DFT results

Calculations on orthorhombic O11Ti6 [Imm2] with r²SCAN+U yield a largest atom-resolved magnetic moment of 0.60 μ_B, a saturation magnetic polarisation Js of 0.00 T and an E(lowest non-FM order) − E(FM) of -32 meV per magnetic atom.

Calculations on Ni3SeO8 [R-3m] with r²SCAN+rVV10 (remark: the magnetic order is undecided) yield a largest atom-resolved magnetic moment of 0.77 μ_B, a saturation magnetic polarisation Js of 0.03 T, an abs((N_↑ − N_↓)/(N_↑ + N_↓)) at EF of 38 % and an E(lowest non-FM order) − E(FM) of -3 meV per magnetic atom.

With r2SCAN, we obtain for triclinic Fe2Li2MnO5 [P1] a largest atom-resolved magnetic moment of 3.61 μ_B, a saturation magnetic polarisation Js of 0.00 T and an E(lowest non-FM order) − E(FM) of -394.9 meV per magnetic atom.

Calculations on trirutile F6LiV2 with PBE yield a largest atom-resolved magnetic moment of 1.89 μ_B, a saturation magnetic polarisation Js of 0.56 T, an abs((N_↑ − N_↓)/(N_↑ + N_↓)) at EF of 100 % and an E(lowest non-FM order) − E(FM) of 7 meV per magnetic atom.

Calculations on tetragonal Gd2Pd2Tl [P4/mbm] with r2SCAN yield a largest atom-resolved magnetic moment of 7.07 μ_B, a saturation magnetic polarisation Js of 0.00 T, an abs((N_↑ − N_↓)/(N_↑ + N_↓)) at EF of 0.0 % and an E(lowest non-FM order) − E(FM) of -7 meV per magnetic atom.

Calculations on monoclinic CdCuFe4O8 [Cm] with r²SCAN+U yield a largest atom-resolved magnetic moment of 3.95 μ_B, a saturation magnetic polarisation Js of 0.81 T and an E(lowest non-FM order) − E(FM) of -100 meV per magnetic atom.

Calculations on hexagonal nickel(II) selenide (NiSe) [P63/mmc] with r2SCAN yield a largest atom-resolved magnetic moment of 1.18 μ_B, a saturation magnetic polarisation Js of 0.00 T and an abs((N_↑ − N_↓)/(N_↑ + N_↓)) at EF of 0.0 %.

Calculations on triclinic Mn2O5V [P-1] with r²SCAN+U yield a largest atom-resolved magnetic moment of 4.04 μ_B, a saturation magnetic polarisation Js of 1.23 T and an E(lowest non-FM order) − E(FM) of 3.8 meV per magnetic atom.

Calculations on monoclinic Cl6CoTl3 [P21/c] with r²SCAN+U yield a largest atom-resolved magnetic moment of 2.59 μ_B, a saturation magnetic polarisation Js of 0.09 T, an abs((N_↑ − N_↓)/(N_↑ + N_↓)) at EF of 61 % and an E(lowest non-FM order) − E(FM) of 25 meV per magnetic atom.

Calculations on orthorhombic CdCrF5K [Pmmm] with r²SCAN+U yield a largest atom-resolved magnetic moment of 2.93 μ_B, a saturation magnetic polarisation Js of 0.00 T and an E(lowest non-FM order) − E(FM) of -21 meV per magnetic atom.

With PBE, we obtain for triclinic CuF6Pb [P-1] a largest atom-resolved magnetic moment of 0.75 μ_B, a saturation magnetic polarisation Js of 0.09 T, an abs((N_↑ − N_↓)/(N_↑ + N_↓)) at EF of 100 % and an E(lowest non-FM order) − E(FM) of 8 meV per magnetic atom.

With r²SCAN+U, we obtain for rhombohedral Fe6Li7O13 [R-3] (remark: the magnetic order is undecided) a largest atom-resolved magnetic moment of 3.95 μ_B, a saturation magnetic polarisation Js of 0.05 T and an E(lowest non-FM order) − E(FM) of -81 meV per magnetic atom.

With r2SCAN, we obtain for rhombohedral Co2FeIr2 [R3m] a largest atom-resolved magnetic moment of 3.09 μ_B, a saturation magnetic polarisation Js of 1.45 T, an abs((N_↑ − N_↓)/(N_↑ + N_↓)) at EF of 46 % and an E(lowest non-FM order) − E(FM) of 4 meV per magnetic atom.

With vdW-DF3-opt2, we obtain for orthorhombic I4LaTh [Pmma] (remark: the magnetic order is undecided) a largest atom-resolved magnetic moment of 0.16 μ_B, a saturation magnetic polarisation Js of 0.03 T, an abs((N_↑ − N_↓)/(N_↑ + N_↓)) at EF of 35 % and an E(lowest non-FM order) − E(FM) of 14 meV per magnetic atom.

Calculations on monoclinic CuF4Fe [P21/c] with r²SCAN+U yield a largest atom-resolved magnetic moment of 3.47 μ_B and a saturation magnetic polarisation Js of 0.00 T.

Calculations on orthorhombic I3KMn [Pnma] with r²SCAN+U+rVV10 yield a largest atom-resolved magnetic moment of 4.61 μ_B, a saturation magnetic polarisation Js of 0.00 T and an E(lowest non-FM order) − E(FM) of -19 meV per magnetic atom.